* PtIrGe₂ (Pmn2₁): r²SCAN N(EF) including spin-orbit coupling 0.15 per eV per atom